Computed values

Compound	Symmetry	System	Theory	Result
magnesium metaborate	Cmce	-	HSE06	calculated E_g^dir 7.50 eV
CaGeBi2	I-42d	(110) surface	r²SCAN+rVV10	surface energy per unit area 0.33 J/m²
CuLi3Mn4P4	P4/nmm	-	r2SCAN	formation enthalpy -0.67 eV per atom
BaF7LaMn	I4mm	-	r²SCAN+U	total magnetic moment per atom 0.00 μB per atom